crystal, space group, case, method, theoretical energy gap [eV]
Al3Os4Si, P4/mmm, in the unit cell of Fe4Al3Si, HSE, 0.00